| crystal | case | theory | remark | result |
|---|---|---|---|---|
| AlAs (aluminum arsenide) | substitutional B impurity at the Al site (BAl), neutral, 1e20 defects/cm³, 300 K, relaxation-time approximation | PBEsol (partly with r2SCAN force constants) + T-matrix and Boltzmann transport | the same calculation in r2SCAN missed its lab check | phonon frequency at 50% cumulative lattice thermal conductivity 1.6 THz; mean free path below which phonons carry 50% of the heat 480 nm |
| unsupported 8-cation-layer (001) slab cleaved from ferroelectric o-HfO2 (Pca21) | polar axis c, in-plane lattice relaxed, with areas as cut, bare, faces named by its polarization as cut | one-shot HSE06 on r2SCAN+rVV10 orbitals and geometries | not checked against measurements; the film left that phase as it relaxed, and what it became depends on the search; the k-mesh can miss a band edge | ionisation energy of the positively polarised face 8.51 eV; ionization energy (IE) at the face with negative polarization charge 8.51 eV; EA (positive polar face) 2.82 eV; E_vac − E_CBM at the negative polar face 2.82 eV; calculated E_gap (counting any surface states) 5.7 eV |
| beta-Ga2O3 | H interstitial adjacent to a substitutional Si impurity at the Ga site (H_i–Si_Ga), charge 0, at a 4-fold site of Ga, C1 symmetry | HSE06 at r2SCAN's lattice | - | Si-H bond distance at the defect site 1.557 Å |
| Gd-substituted SrTiO3 perovskite (2 Gd replacing Sr, 1 Sr vacancy, 8-f.u. cell) | lowest arrangement found, stress-free, space group Pmm2, pseudocubic axes a ≤ b ≤ c | DFT (LDA) | not checked against measurements; the cell is polar, so this may be a frozen ferroelectric's response; omits the quantum motion that keeps real SrTiO3 non-polar; includes local shifts around the defects | polarization estimated from nominal ionic charges 35.2 μC/cm² |
| amorphous InGaZnO4 with a low mass density of 5.24 g cm⁻³ | In atom (bonded to 5 O at 2.01 to 2.21 Å), defect-free, quenched sample 2 | LAK on r2SCAN geometries | such values missed their lab check, which had only other elements; a learned potential made the glass | C_Q(¹¹⁵In) -350 MHz |
| reaction NbH2Cp2* → NbH2(Cp)* + (Cp)* on Si-terminated NbSi2(10-12) | - | optB88-vdW//rev-vdW-DF2 | the same calculation in rev-vdW-DF2 missed its lab check; a much lower path may exist; the saddle is mainly another motion than the bond's breaking | ETS − EIS, with the adsorbed reactant as initial state 1.93 eV |
| breakup of surface-bound SiHI3 into surface-bound SiHI2 and I fragments on (021)-oriented, Si-terminated C49 TiSi2 (crystal axes chosen so that a < c < b) | - | r2SCAN+rVV10//rev-vdW-DF2 | not checked against measurements; the surface itself rearranges | reaction energy with each species adsorbed separately -1.88 eV |
| TiN(100) (clean surface) | reaction [C5H4N]* + Ru(PhEt)(Et-chd) → [C5H4N]Ru(PhEt)* + Et-chd (Ru(PhEt)(Et-chd) = (1-ethyl-1,4-cyclohexadiene)(ethylbenzene)ruthenium) at a full inhibitor layer of pyridine (bound by pyridine → C5H4N* + ½ H2; 4.5 per nm²), 1.78 nm² cell, gas at 10 Pa | transition-state theory on r2SCAN+rVV10 | not checked against measurements; from a constrained structure, not a true saddle; its electronic state is in doubt; with estimated vibrations | Arrhenius activation energy at 250 °C, relative to the adsorbed state 6.14 eV; log10(A / s⁻¹) for the reaction from the adsorbed state at 250 °C 13.9; log k (base 10, k in s⁻¹) for the surface reaction from the adsorbed state at 250 °C -45.3 |